* La₂NTe in Cccm, neutral tellurium vacancy defect, 32-site supercell, all Δμ = 0 relative to the elemental phases: r²SCAN+D3(BJ)-ATM (remark: doubtful: it includes the strain energy of another functional's geometry) defect formation energy 3.92 eV
* La₂NiCuSi₄ in Amm2, neutral silicon antisite on the nickel site, 32-site supercell, all Δμ = 0 relative to the elemental phases: MACE-MPA-0 (machine-learned potential) defect formation energy 1.31 eV
* K₂AcLaS₄ in P2/m, neutral copper interstitial, 32-site supercell, all Δμ = 0 relative to the elemental phases: optPBE-vdW (remark: doubtful: it includes the strain energy of another functional's geometry) defect formation energy 2.36 eV
* PtPd₆Cu in P4/mmm, neutral copper vacancy defect, 32-site supercell, all Δμ = 0 relative to the elemental phases: DFT-HSE06 (remark: doubtful: it includes the strain energy of another functional's geometry) defect formation energy 1.66 eV
* NbV₃O₈ in Pm, neutral vanadium vacancy defect (site 1 of 3), 24-site supercell, all Δμ = 0 relative to the elemental phases: DFT-HSE06 (remark: doubtful: it includes the strain energy of another functional's geometry) defect formation energy 5.30 eV
* Nb₂RuPd₅ in Pbam, neutral ruthenium vacancy defect, 32-site supercell, all Δμ = 0 relative to the elemental phases: DFT-r2SCAN defect formation energy 2.43 eV
* Ba₂SrAg₂ in P4/mbm, neutral silver vacancy defect, 30-site supercell, all Δμ = 0 relative to the elemental phases: optB88-vdW (remark: doubtful: it includes the strain energy of another functional's geometry) defect formation energy 0.96 eV
* Y₂MnIr₄Si₃ in P4̄m2, neutral yttrium vacancy defect, 30-site supercell, all Δμ = 0 relative to the elemental phases: DFT-HSE06 (remark: not the ground state; doubtful: it includes the strain energy of another functional's geometry) defect formation energy 4.54 eV
* KNaMg₂P₂ in P4mm, neutral magnesium vacancy defect, 24-site supercell, all Δμ = 0 relative to the elemental phases: DFT (LDA) (remark: doubtful: it includes the strain energy of another functional's geometry) defect formation energy 3.60 eV
* MgMn2P2O8F2 in P1, neutral F vacancy (next to 2 Mn), 30-atom cell, from the pure elements: DFT-PBEsol (remark: doubtful: the cell isn't fully relaxed) defect formation energy 3.53 eV
* Ac₂CoSnO₆ in C2/m, neutral cobalt antisite on the actinium site, 30-site supercell, all Δμ = 0 relative to the elemental phases: r²SCAN+rVV10 (remark: not the ground state; doubtful: it includes the strain energy of another functional's geometry) defect formation energy 8.22 eV
* CuFe2S3 in Pnma, neutral Cu vacancy, 24-atom cell, from the pure elements: BEEF-vdW (remark: doubtful: it includes the strain energy of another functional's geometry) defect formation energy 0.27 eV
* Sc4RhNi2 in R-3m, neutral Sc vacancy (11-fold site), 28-atom cell, from the pure elements: OFR2 (remark: doubtful: it includes the strain energy of another functional's geometry) defect formation energy 1.85 eV
* GaAl₃P₂As₂ in R3m, neutral phosphorus vacancy defect (next to 3 Al and 1 Ga), 32-site supercell, all Δμ = 0 relative to the elemental phases: DFT-HSE06 (remark: doubtful: it includes the strain energy of another functional's geometry) defect formation energy 4.36 eV
* InAl₂BP₄ in Pm, neutral phosphorus vacancy defect (site 4 of 4), 32-site supercell, all Δμ = 0 relative to the elemental phases: PET-OMat-S (machine-learned potential) defect formation energy 1.63 eV
* Rh₆In₃B₂Sn₂ in P6̄2m, neutral tin antisite on the indium site, 26-site supercell, all Δμ = 0 relative to the elemental phases: DFT-r2SCAN defect formation energy -0.18 eV
* MgSnO₂ in Aem2, neutral fluorine interstitial, 32-site supercell, all Δμ = 0 relative to the elemental phases: PET-MAD-S 1.6+D3(BJ) (machine-learned potential) defect formation energy -2.49 eV
* Ir₃Rh₂ in I4/mmm, neutral rhodium vacancy defect, 25-atom cell, Rh-rich growth conditions: SevenNet-0 (machine-learned potential) defect formation energy 1.44 eV
* AuSn₂Sb in R3m, neutral gold vacancy defect, 28-site supercell, all Δμ = 0 relative to the elemental phases: SevenNet-l3i5 (machine-learned potential) defect formation energy 0.49 eV
* YLuO3 in R3c, neutral Lu vacancy, 30-atom cell, from the pure elements: DFT-r2SCAN defect formation energy 14.07 eV
* CaRhAsF in P4/nmm, neutral arsenic vacancy defect, 32-site supercell, all Δμ = 0 relative to the elemental phases: DFT-r2SCAN defect formation energy 1.76 eV
* Zr₆InAl in Pm3̄, neutral aluminum antisite on the indium site, 32-site supercell, all Δμ = 0 relative to the elemental phases: DFT-r2SCAN defect formation energy 0.10 eV
* Ti₂Te₃ in R3̄, neutral titanium vacancy defect (6-fold site), 30-atom cell, Te-rich growth conditions: DFT-HSE06 (remark: doubtful: it includes the strain energy of another functional's geometry) defect formation energy -0.61 eV
* Ga₂Al₂AsSb₃ in Pm, neutral gallium vacancy defect (site 2 of 4), 32-site supercell, all Δμ = 0 relative to the elemental phases: DFT (LDA) (remark: doubtful: it includes the strain energy of another functional's geometry) defect formation energy 2.29 eV
* HfRhP in P31m, neutral phosphorus vacancy defect (next to 3 Hf and 6 Rh), 27-site supercell, all Δμ = 0 relative to the elemental phases: WC (remark: doubtful: it includes the strain energy of another functional's geometry) defect formation energy 2.14 eV
* In₅NP₄ in I4̄, neutral indium vacancy defect (next to 1 N), 30-site supercell, all Δμ = 0 relative to the elemental phases: DFT-r2SCAN defect formation energy 3.60 eV
* Al₇P₂As₃Sb₂ in R3m, neutral phosphorus antisite on the antimony site (site 2 of 2), 56-site supercell, all Δμ = 0 relative to the elemental phases: DFT-HSE06 (remark: doubtful: it includes the strain energy of another functional's geometry) defect formation energy -1.10 eV
* Rb₃NbSeTe₃ in R3m, neutral selenium antisite on the tellurium site, 32-site supercell, all Δμ = 0 relative to the elemental phases: DFT-r2SCAN defect formation energy -0.62 eV
* PbHgZn2Te4 in Pmm2, neutral Te vacancy (next to 2 Hg and 2 Zn), 32-atom cell, from the pure elements: vdW-DF3-opt2 (remark: doubtful: it includes the strain energy of another functional's geometry) defect formation energy 1.73 eV
* Ba₂ZnIn₃Ga₄ in P4̄m2, neutral indium vacancy defect (4-fold site), 30-site supercell, all Δμ = 0 relative to the elemental phases: r²SCAN+SOC (remark: doubtful: it includes the strain energy of another functional's geometry) defect formation energy 1.29 eV
* Ca₅MgS₆ in C2/m, neutral lithium interstitial, 36-site supercell, all Δμ = 0 relative to the elemental phases: DFT-PBEsol defect formation energy 0.89 eV
* Y₈Ge₃PS₄ in R3̄m, neutral sulfur vacancy defect (site 1 of 2), 32-site supercell, all Δμ = 0 relative to the elemental phases: DFT-PBEsol defect formation energy 4.71 eV